- titanium ruthenium phosphide TiRuP (P-62m): r²SCAN (remark: not checked against measurements; the lattice has imaginary phonons at 295 K in one or more functionals) Fermi surface area summed over both spins 20.6 Å⁻², mean Fermi velocity 2.16 ×10⁵ m/s, density of states at the Fermi level 1.06 states/(eV atom)
- Ni2AuSn4 (R-3m): RPBE (remark: not checked against measurements) Fermi surface area summed over both spins 23.4 Å⁻², mean Fermi velocity 7.81 ×10⁵ m/s, density of states at the Fermi level 0.439 states/(eV atom)